First-principles data

crystal; symmetry; theory; remark; energy of mixing from NiGe and NiSi in the Pnma structure [meV/atom]
ordered NiSi0.5Ge0.5; Pmc2_1, #26; DFT (r2SCAN); doubtful: it includes the strain energy of another functional's geometry; 19.71